DFT results

a free-standing (100) film of 8 cation layers cut from tetragonal (P42/nmc) Hf0.5Zr0.5O2, indexed on a 3.6 × 3.6 × 5.2 Å cell, Hf and Zr in alternate planes, with 1 NH3 taken up on each face per 37 Å² cell
functional: r2SCAN+rVV10
remark: not checked against measurements; it may have no barrier to the lower form; only metastable
spacing between cation layers 1 and 2 (counted from the surface, mean of both faces): 1.423 Å
spacing between cation layers 2 and 3 (counted from the surface, mean of both faces): 2.069 Å
spacing between cation layers 3 and 4 (counted from the surface, mean of both faces): 1.620 Å
spacing between cation layers 4 and 5 (counted from the surface, mean of both faces): 1.956 Å

Pbcn TiO2 (001) slab model (α-PbO2 prototype, 6 cation layers, no substrate), indices based on a 4.5 × 5.5 × 4.9 Å unit cell, 2×1 supercell, coverage of 3 H2O per 50 Å² on each side
functional: r2SCAN+rVV10
remark: not checked against measurements
spacing between cation layers 1 and 2 (counted from the surface, mean of both faces): 2.424 Å
spacing between cation layers 2 and 3 (counted from the surface, mean of both faces): 2.470 Å
spacing between cation layers 3 and 4 (counted from the surface, mean of both faces): 2.424 Å

unsupported (011) nanosheet comprising 8 cationic layers of orthorhombic Pbcn-ZrO2, bare slab, Miller indices for a 5.0 × 5.6 × 5.2 Å cell
functional: r2SCAN+rVV10
remark: not checked against measurements; the Pbcn crystal isn't quite a minimum; it may have no barrier to the lower form; only metastable
spacing between cation layers 1 and 2 (counted from the surface, mean of both faces): 1.832 Å
spacing between cation layers 2 and 3 (counted from the surface, mean of both faces): 1.655 Å

unsupported (100)-oriented slab of 6 cation layers from the P42/mnm body-centred tetragonal polymorph of AlN, indices based on a 5.3 × 5.3 × 3.1 Å unit cell, 2×1 supercell, coverage of 2 HF per 33 Å² on each side
functional: r2SCAN+rVV10
remark: not checked against measurements
spacing between cation layers 1 and 2 (counted from the surface, mean of both faces): 2.682 Å
spacing between cation layers 2 and 3 (counted from the surface, mean of both faces): 2.651 Å
spacing between cation layers 3 and 4 (counted from the surface, mean of both faces): 2.645 Å

unsupported 4-cation-layer slab model of the rutile (P42/mnm) SnO2 (110) surface, double-sided adsorption, 4 HF per side per (2×1) cell of 43 Å²
functional: r2SCAN+rVV10
remark: not checked against measurements
spacing between cation layers 1 and 2 (counted from the surface, mean of both faces): 3.355 Å
spacing between cation layers 2 and 3 (counted from the surface, mean of both faces): 3.360 Å

unsupported MgO(100) film (NaCl structure, Fm-3m, 8 cation layers), double-sided adsorption, 4 HF per side per (2×2) cell of 35 Å²
functional: r2SCAN+rVV10
remark: not checked against measurements
spacing between cation layers 1 and 2 (counted from the surface, mean of both faces): 3.242 Å
spacing between cation layers 2 and 3 (counted from the surface, mean of both faces): 2.088 Å
spacing between cation layers 3 and 4 (counted from the surface, mean of both faces): 2.096 Å
spacing between cation layers 4 and 5 (counted from the surface, mean of both faces): 2.096 Å